the gas-phase dissociative electron attachment e⁻ + AsH2(NiPr2) → AsH2 + NiPr2⁻ by r²SCAN-D4//ωB97X-D3(BJ) (remark: not checked against measurements) => 0 K thermochemical limit for the reaction 1.25 eV
the gas-phase dissociative ionization e⁻ + NiH(dmamp) → Ni(dmamp)⁺ + H + 2 e⁻, dmamp: 1-dimethylamino-2-methyl-2-propoxo by B2GP-PLYP-D3(BJ)//ωB97X-D3(BJ) (remark: not checked against measurements) => 0 K thermochemical limit for the reaction 9.12 eV
gas-phase dissociative ionization e⁻ + Zr(NH2)2(NMe2)2 → Zr(NH2)2(NMe2) + NMe2⁺ (rearranged) + 2 e⁻ by PBE0-D3(BJ)//ωB97X-D3(BJ) (remark: not checked against measurements) => 0 K thermochemical limit for the reaction 9.45 eV
gas-phase dissociative ionization e⁻ + SiBr(NMe2)3 → SiBr(NMe2)2 + NMe2⁺ (rearranged) + 2 e⁻ by ωB97M-V//ωB97X-D3(BJ) (remark: not checked against measurements) => 0 K thermochemical limit for the reaction 9.99 eV
gas-phase electron-impact dissociative ionization Cr(CO)5(N2) + e⁻ → N2⁺ + Cr(CO)5 + 2e⁻ by ωB97M-V//ωB97X-D3(BJ) => 0 K thermochemical limit for the reaction 16.75 eV
gas-phase dissociative ionization e⁻ + AsH2(NMe2) → AsH2 + NMe2⁺ (rearranged) + 2 e⁻ by CCSD(T)//ωB97X-D3(BJ) (remark: not checked against measurements) => 0 K thermochemical limit for the reaction 8.04 eV
gas-phase channel e⁻ + NbCl5·C4H8O → NbCl5 + C4H8O•⁺ + 2 e⁻, thf: tetrahydrofuran by PBE0-D3(BJ)//ωB97X-D3(BJ) (remark: not checked against measurements) => 0 K thermochemical limit for the reaction 9.97 eV
gas-phase DEA to Sc(iPr)Cl2 giving ScCl2 + iPr⁻ by B2GP-PLYP-D3(BJ)//ωB97X-D3(BJ) (remark: not checked against measurements) => 0 K thermochemical limit for the reaction 3.19 eV
gas-phase dissociative electron attachment e⁻ + NbCl4(OtBu) → NbCl3(OtBu)⁻ + Cl by r²SCAN-D4//ωB97X-D3(BJ) (remark: not checked against measurements) => 0 K thermochemical limit for the reaction 1.74 eV
gas-phase dissociative ionization e⁻ + MgCpPh → MgCp⁺ + Ph + 2 e⁻ by PBE0-D3(BJ)//ωB97X-D3(BJ) (remark: not checked against measurements) => 0 K thermochemical limit for the reaction 9.61 eV
the gas-phase dissociative electron attachment e⁻ + SnF(hmds) → Sn(hmds) + F⁻, hmds: bis(trimethylsilyl)amido by B2GP-PLYP-D3(BJ)//ωB97X-D3(BJ) (remark: not checked against measurements) => 0 K thermochemical limit for the reaction 1.88 eV
gas-phase dissociative ionization e⁻ + Si(NMe2)3(OH) → Si(NMe2)2(OH) + NMe2⁺ (rearranged) + 2 e⁻ by B2GP-PLYP-D3(BJ)//ωB97X-D3(BJ) (remark: not checked against measurements) => 0 K thermochemical limit for the reaction 9.98 eV
gas-phase dissociative ionization e⁻ + WO2(OtBu)2 → WO2(OtBu) + OtBu⁺ (rearranged) + 2 e⁻ by r²SCAN-D4//ωB97X-D3(BJ) (remark: not checked against measurements) => 0 K thermochemical limit for the reaction 10.69 eV
gas-phase electron-impact dissociative ionization e + Ti(GeH3)Cl3 → TiCl3⁺ + GeH3 + 2e by CCSD(T)//ωB97X-D3(BJ) (remark: not checked against measurements; some of this molecule's thresholds have a large triples correction) => 0 K thermochemical limit for the reaction 10.64 eV
gas-phase dissociative electron attachment e⁻ + Ag(dmae) → Ag + dmae⁻, dmae: 2-dimethylaminoethoxo by CCSD(T)//ωB97X-D3(BJ) (remark: not checked against measurements) => 0 K thermochemical limit for the reaction 0.52 eV
e + TiCl3(NCO) → Cl + TiCl2(NCO)+ + 2e (dissociative ionization, gas phase) by CCSD(T)//ωB97X-D3(BJ) (remark: not checked against measurements; some of this molecule's thresholds have a large triples correction) => 0 K thermochemical limit for the reaction 12.59 eV
gas-phase dissociative ionization e⁻ + ScCl3(NHMe2) → ScCl3 + HNMe2⁺ + 2 e⁻ by CCSD(T)//ωB97X-D3(BJ) (remark: not checked against measurements) => 0 K thermochemical limit for the reaction 10.25 eV
the gas-phase dissociative ionization e⁻ + Mg(SiMe3)Cl → Mg(SiMe3)⁺ + Cl + 2 e⁻ by PBE0-D3(BJ)//ωB97X-D3(BJ) (remark: not checked against measurements) => 0 K thermochemical limit for the reaction 10.56 eV
gas-phase ion-pair formation e⁻ + MnCp(CO)(N2) → MnCp(N2)⁻ (as loosely held pieces) + CO⁺ + e⁻ by B2GP-PLYP-D3(BJ)//ωB97X-D3(BJ) (remark: not checked against measurements; a ground state's spin is unsure; spin-contaminated) => 0 K thermochemical limit for the reaction 13.94 eV
gas-phase dissociative electron attachment e⁻ + CrO2(OH)(OiPr) → CrO2(OiPr) + OH⁻ by r²SCAN-D4//ωB97X-D3(BJ) (remark: not checked against measurements; the double hybrid and the other functionals disagree) => 0 K thermochemical limit for the reaction 2.20 eV
gas-phase ion-pair formation e⁻ + MnCp(OH) → MnCp⁺ + OH⁻ + e⁻ by CCSD(T)//ωB97X-D3(BJ) (remark: not checked against measurements) => 0 K thermochemical limit for the reaction 9.24 eV
gas-phase dissociative electron attachment e⁻ + LaH(tBu)2 → LaH(tBu) + tBu⁻ by ωB97M-V//ωB97X-D3(BJ) (remark: not checked against measurements) => 0 K thermochemical limit for the reaction 2.64 eV
the gas-phase dissociative electron attachment e⁻ + Zr(tBu)(OMe)3 → Zr(OMe)3 + tBu⁻ by ωB97M-V//ωB97X-D3(BJ) (remark: not checked against measurements) => 0 K thermochemical limit for the reaction 2.74 eV
gas-phase ion-pair formation e⁻ + SnHEt3 → SnHEt2⁻ + C2H5⁺ + e⁻ by CCSD(T)//ωB97X-D3(BJ) (remark: not checked against measurements) => 0 K thermochemical limit for the reaction 9.18 eV